DFT results

## a-GaZnO (Ga:Zn = 5:1), Ga atom (neighbours O at 1.84, 1.84 and 1.88 Å; H at 1.55 Å; nearest metal Zn at 3.01 Å; 1.55 Å from the defect) at an O vacancy with one H 3.9 Å away (charge -1; as H on metal; the missing O was bonded to 2 Ga and 2 Zn; the metals nearest to the vacant site are Ga at 1.4 Å, Ga at 1.7 Å, Ga at 2.1 Å, Ga at 3.0 Å and Ga at 3.6 Å)
r²SCAN ΔSCF results
remark: not checked against measurements; a learned potential made the glass; metals trap two of the electrons; without the cell's charged background, about 0.2 eV higher per unit of positive charge
Ga 2p XPS binding energy shift vs. the mean over Ga atoms in the defect-free film: -0.33 eV

## amorphous In-Ga oxide (In:Ga = 1:5), Ga atom (neighbours O at 1.86, 1.91, 1.93 and 1.98 Å; H at 1.80 Å; nearest metal Ga at 2.74 Å; 1.8 Å from the defect) at an O vacancy holding two H (charge +2; as one H on metal and a hydroxyl; the missing O was bonded to 1 In and 2 Ga; nearest metals Ga at 1.8 Å, Ga at 1.9 Å, In at 2.3 Å, Ga at 3.1 Å and Ga at 3.3 Å)
LAK ΔSCF on r²SCAN geometries results
remark: not checked against measurements; a learned potential made the glass; without the cell's charged background, about 0.2 eV higher per unit of positive charge
Ga 2p XPS binding energy shift vs. the mean over Ga atoms in the defect-free film: 0.35 eV